Simulation summary

When electrons in the conduction band of S8Sn2Zr3 (space group C2/m, No. 12) is calculated with HSE06 with spin–orbit coupling, the thermopower S with 1e+18 carriers/cm³ at 600 K is -577 μV/K, the thermopower S with 1e+19 carriers/cm³ at 600 K is -381 μV/K, the thermopower S with 1e+20 carriers/cm³ at 600 K is -207 μV/K and the thermopower S with 1e+21 carriers/cm³ at 600 K is -87 μV/K.

When electrons in Ca2Mg5Si8O22F2 (space group C2/m) is calculated with r2SCAN with spin–orbit coupling, the thermopower S with 1e+18 carriers/cm³ at 600 K is -488 μV/K, the thermopower S with 1e+19 carriers/cm³ at 600 K is -293 μV/K and the thermopower S with 1e+20 carriers/cm³ at 600 K is -120 μV/K.

We ran r2SCAN with spin–orbit coupling on holes in MgCdZn2Te4 (space group I-42m) and found that its thermopower S with 1e+18 carriers/cm³ at 600 K is 581 μV/K, its thermopower S with 1e+19 carriers/cm³ at 600 K is 384 μV/K, its thermopower S with 1e+20 carriers/cm³ at 600 K is 199 μV/K and its thermopower S with 1e+21 carriers/cm³ at 600 K is 70 μV/K.

We ran r2SCAN with spin–orbit coupling on electrons in the conduction band of silicon monoselenide (space group Cmc21, No. 36) (remark: The undoped crystal's own electrons and holes change the coefficient by 10 μV/K or more up to 10¹⁸ per cm³ at 600 K and up to 10¹⁹ at 900 K, and the second set's often at heavier doping and lower temperature too. Those values hang on the gap, and on giving electrons and holes the same relaxation time. r2SCAN usually makes a gap too narrow. HSE06 gives these bands a gap of 1.01 eV) and found that its thermopower S with 1e+18 carriers/cm³ at 600 K is -518 μV/K, its thermopower S with 1e+19 carriers/cm³ at 600 K is -346 μV/K, its thermopower S with 1e+20 carriers/cm³ at 600 K is -169 μV/K and its thermopower S with 1e+21 carriers/cm³ at 600 K is -56 μV/K.

When hole carriers in α-molybdic anhydride (space group Pnma, No. 62) is calculated with r2SCAN with spin–orbit coupling, the thermopower S with 1e+18 carriers/cm³ at 600 K is 740 μV/K, the thermopower S with 1e+19 carriers/cm³ at 600 K is 542 μV/K, the thermopower S with 1e+20 carriers/cm³ at 600 K is 344 μV/K and the thermopower S with 1e+21 carriers/cm³ at 600 K is 153 μV/K.

When electrons in Ti3Sn7O20 (space group Cmmm) is calculated with r2SCAN with spin–orbit coupling, the thermopower S with 1e+18 carriers/cm³ at 600 K is -668 μV/K, the thermopower S with 1e+19 carriers/cm³ at 600 K is -471 μV/K, the thermopower S with 1e+20 carriers/cm³ at 600 K is -277 μV/K and the thermopower S with 1e+21 carriers/cm³ at 600 K is -106 μV/K.

We ran r2SCAN with spin–orbit coupling on electrons in the conduction band of lanthanum indium oxide (space group Imma, No. 74) and found that its thermopower S with 1e+18 carriers/cm³ at 600 K is -484 μV/K, its thermopower S with 1e+19 carriers/cm³ at 600 K is -289 μV/K and its thermopower S with 1e+20 carriers/cm³ at 600 K is -118 μV/K.

We ran HSE06 with spin–orbit coupling on holes in ilmenite-type MgSnO3 (space group R-3) and found that its thermopower S with 1e+18 carriers/cm³ at 600 K is 838 μV/K, its thermopower S with 1e+19 carriers/cm³ at 600 K is 640 μV/K, its thermopower S with 1e+20 carriers/cm³ at 600 K is 442 μV/K and its thermopower S with 1e+21 carriers/cm³ at 600 K is 248 μV/K.